First-principles data

1. gallium zinc oxide (amorphous, 5 Ga per 1 Zn), Ga atom (bonded to 4 O; 2.86 Å from the defect) at an O vacancy with one H 3.9 Å away (charge +1; as H on metal; the missing O was bonded to 3 Ga; the metals nearest to the vacant site are Ga at 1.8 Å, Ga at 2.1 Å, Ga at 2.4 Å, Ga at 2.9 Å and Ga at 3.2 Å): r²SCAN (remark: such values missed their lab check; a learned potential made the glass) ⁷¹Ga quadrupole coupling C_Q (eQV_zz/h) -19.2 MHz, asymmetry parameter of the nuclear quadrupole interaction 0.24
2. indium gallium oxide (amorphous, 1 In per 5 Ga), Ga atom (bonded to 4 O; 3.76 Å from the defect) at interstitial H (charge +1; as a hydroxyl; nearest metals Ga at 2.4 Å, Ga at 2.5 Å, Ga at 2.6 Å, In at 2.8 Å and Ga at 2.8 Å): HSE06 on r2SCAN geometries (remark: such values missed their lab check; a learned potential made the glass) ⁷¹Ga quadrupole coupling C_Q (eQV_zz/h) -21.2 MHz
3. gallium zinc oxide (amorphous, 2 Ga per 1 Zn), Ga atom (bonded to 4 O; 2.80 Å from the defect) at interstitial H (charge +1; as a hydroxyl; nearest metals Zn at 2.4 Å, Ga at 2.5 Å, Ga at 2.8 Å, Ga at 2.8 Å and Ga at 2.9 Å): LAK on r2SCAN geometries (remark: such values missed their lab check; a learned potential made the glass; includes a lasting rearrangement of the glass) ⁷¹Ga quadrupole coupling C_Q (eQV_zz/h) 17.5 MHz
4. indium gallium oxide (amorphous, 1 In per 2 Ga), Ga atom (bonded to 4 O; 2.90 Å from the defect) at an O vacancy holding two H (charge 0; as two H on metals; the missing O was bonded to 3 Ga; nearest metals Ga at 1.9 Å, Ga at 2.3 Å, Ga at 2.4 Å, Ga at 2.9 Å and Ga at 3.0 Å): LAK on r2SCAN geometries (remark: such values missed their lab check; a learned potential made the glass) ⁷¹Ga quadrupole coupling C_Q (eQV_zz/h) 20.6 MHz
5. amorphous Ga₂O₃ (a-Ga₂O₃), Ga atom (bonded to 4 O; 2.53 Å from the defect) at interstitial H (charge -1; as a hydroxyl; nearest metals Ga at 2.5 Å, Ga at 2.5 Å, Ga at 2.7 Å, Ga at 3.2 Å and Ga at 3.2 Å): HSE06 on r2SCAN geometries (remark: such values missed their lab check; a learned potential made the glass; metals trap two of the electrons; the sign means little, as η is near 1) ⁷¹Ga quadrupole coupling C_Q (eQV_zz/h) 19.0 MHz
6. amorphous oxide with a metal composition of In:Ga:Zn = 1:4:1, Ga atom (bonded to 5 O; to 4 O without the defect; 3.35 Å from the defect) at interstitial H (charge -1; as H on metal; nearest metals In at 1.8 Å, Ga at 2.2 Å, Ga at 2.5 Å, Ga at 2.7 Å and In at 2.8 Å): HSE06 on r2SCAN geometries (remark: such values missed their lab check; a learned potential made the glass; usually not the lowest form at this charge; includes a lasting rearrangement of the glass) ⁷¹Ga quadrupole coupling C_Q (eQV_zz/h) 16.3 MHz